Formula & Space group & Theory & Result \\
\hline
PdNi$_3$Y$_2$As$_4$ & P$\bar{4}$m2 & r²SCAN & unscreened plasma energy of free electrons 3.91 eV; least unscreened plasma energy over polarisations 3.11 eV; lowest plasmon 17.62 eV; sunlight absorbed by an opaque piece 44 %; daylight through a 10 nm film 27 %; width of hyperbolic range 0.00 eV \\
Y2MgAl3 & P63/mmc & r²SCAN & unscreened plasma energy of free electrons 3.61 eV; least unscreened plasma energy over polarisations 3.47 eV; lowest plasmon 13.68 eV; plasmonic quality −ε1/ε2 at 633 nm 0.01; sunlight absorbed by an opaque piece 42 %; daylight through a 10 nm film 20 % \\
HfTaFe2 & P4/mmm & r²SCAN & unscreened plasma energy of free electrons 4.08 eV; lowest plasmon 20.31 eV; sunlight absorbed by an opaque piece 44 %; daylight through a 10 nm film 18 %; width of hyperbolic range 0.00 eV; mean interband ε2 from 800 to 2500 nm 28 \\
CuPd$_2$Y$_2$ & Immm & r²SCAN & unscreened plasma energy of free electrons 3.62 eV; least unscreened plasma energy over polarisations 2.86 eV; lowest plasmon 10.15 eV; plasmonic quality −ε1/ε2 at 633 nm 0.24; sunlight absorbed by an opaque piece 41 %; daylight through a 10 nm film 33 % \\
Ti3AuN & Cmcm & r²SCAN & unscreened plasma energy of free electrons 3.06 eV; least unscreened plasma energy over polarisations 2.09 eV; lowest plasmon 14.18 eV; plasmonic quality −ε1/ε2 at 633 nm 0.04; sunlight absorbed by an opaque piece 44 %; daylight through a 10 nm film 23 % \\
Rh$_4$YCa & F$\bar{4}$3m & r²SCAN & unscreened plasma energy of free electrons 4.58 eV; lowest plasmon 9.86 eV; plasmonic quality −ε1/ε2 at 633 nm 0.86; sunlight absorbed by an opaque piece 32 %; daylight through a 10 nm film 24 %; mean interband ε2 from 800 to 2500 nm 53 \\
AuPd$_4$Sb & C2/m & r²SCAN & unscreened plasma energy of free electrons 5.26 eV; least unscreened plasma energy over polarisations 4.27 eV; plasmonic quality −ε1/ε2 at 633 nm 0.53; sunlight absorbed by an opaque piece 34 %; daylight through a 10 nm film 29 %; width of hyperbolic range 0.00 eV \\
RhBiTe & Pmn2$_1$ & r²SCAN & unscreened plasma energy of free electrons 2.48 eV; least unscreened plasma energy over polarisations 2.00 eV; lowest plasmon 17.63 eV; interband onset 0.42 eV; sunlight absorbed by an opaque piece 47 %; daylight through a 10 nm film 18 % \\
SnMgEr & I4/mmm & r²SCAN & unscreened plasma energy of free electrons 3.22 eV; least unscreened plasma energy over polarisations 2.21 eV; lowest plasmon 13.79 eV; sunlight absorbed by an opaque piece 50 %; daylight through a 10 nm film 27 %; width of hyperbolic range 0.00 eV \\
PtSbSe & P2$_1$3 & r²SCAN & unscreened plasma energy of free electrons 3.33 eV; lowest plasmon 19.17 eV; sunlight absorbed by an opaque piece 50 %; daylight through a 10 nm film 28 %; mean interband ε2 from 800 to 2500 nm 32 \\
L11 silver antimony telluride & - & r2SCAN+rVV10 & unscreened plasma energy of free electrons 2.78 eV; lowest plasmon 6.53 eV; interband onset 0.73 eV; sunlight absorbed by an opaque piece 33 %; daylight through a 10 nm film 5 %; width of hyperbolic range 0.00 eV \\
Al$_2$CoSc$_6$ & P$\bar{6}$2m & r²SCAN & unscreened plasma energy of free electrons 2.56 eV; least unscreened plasma energy over polarisations 1.60 eV; lowest plasmon 13.76 eV; plasmonic quality −ε1/ε2 at 633 nm 0.02; sunlight absorbed by an opaque piece 47 %; daylight through a 10 nm film 33 % \\